CaZnCo2F8 (calcium zinc cobalt fluoride) (#65) / r²SCAN+U / bulk modulus B 102 GPa
NaMo2O2(PO4)(P2O7) (P21/c) / r²SCAN+U / bulk modulus B 58 GPa
intermetallic La3Au4Al4 (#71) / r2SCAN / bulk modulus B 89 GPa
intermetallic Ti2PdAu (#123) / r2SCAN / bulk modulus B 156 GPa
intermetallic Ni5Cu3Zn3 (#1) / r2SCAN / bulk modulus B 174 GPa
ordered Hf1.5Ti0.5Rh (#123) / r2SCAN / bulk modulus B 154 GPa
Cu3 Ge1 Te4 (#121) / r²SCAN+rVV10 / bulk modulus B 61 GPa
Ca2Pt2ZnIn3 (Cm) / r2SCAN / bulk modulus B 71 GPa
intermetallic Y4MgRh5 (#123) / r2SCAN / bulk modulus B 118 GPa
Mo1 S1 Se3 W1 (#156) / r²SCAN+rVV10 / bulk modulus B 53 GPa
Pr3CCl5 (C2/c) / r²SCAN+rVV10 / bulk modulus B 39 GPa
Sc4Ir7P6 (Im-3m) / r2SCAN / bulk modulus B 206 GPa